DFT results

dicopper telluride (#14) by DFT (r2SCAN) → magnetic moment per atom 0.0 μB per atom